## regular As-As bond with added 2 H near the interface of Al2O3 on As-terminated In0.5Ga0.5As(001), 1.2 Å deep in In₀.₅Ga₀.₅As, interface 1, top As-terminated In₀.₅Ga₀.₅As(001)/Al₂O₃ interface
HISS results
remark: one site in one model; shallow levels aren't counted; includes a wider rearrangement of the stack
stable defect charge at E_F − E_V = 0, with E_V that of In₀.₅Ga₀.₅As: 2 e
stable charge q at the In₀.₅Ga₀.₅As conduction-band edge Fermi level position: 0.00 e